First-principles data

[DFT-PBEsol] PtRbCsC₂ (P3m1): elastic constant C33 = 307.0 GPa, elastic constant C44 = 4.78 GPa, Poisson's ratio (Hill average) = 0.316
[DFT-PBEsol] SnMg₂Se₄ (Fd-3m), biaxially strained by +1.6% in the (001) plane: theoretical band gap = 0.00 eV
[DFT-PBEsol] Y4C3 (I-43d), at 1.5 GPa: volume = 16.5 Å³ per atom
[DFT-r2SCAN] Ir₃Cr (Pm-3m), -0.75% axial strain in the [111] direction: volume = 13.7 Å³ per atom
[DFT-HSE06] PdAg₂F₃Br (Amm2): theoretical smallest direct gap = 2.149 eV
[r²SCAN+D3(BJ)] n-decane (C₁₀H₂₂), at 0.5 gigapascals (remark: doubtful): hole mass (harmonic mean over directions) = 2.442 m_e
[DFT-PBEsol] V₂ZnO₄ (I4₁/amd): magnetic moment = 0.00 μB per atom
[DFT-r2SCAN] Ca2Co2SiN (Immm), -1.5% biaxial strain in the (010) plane: volume = 16.1 Å³ per atom